Computed values

[r²SCAN] migration of Ti along a Σ3 [1-10](112) symmetric tilt grain boundary in fcc-Rh (remark: this method missed its lab check): segregation energy from its most stable site in bulk Rh (negative if bound) = -0.09 eV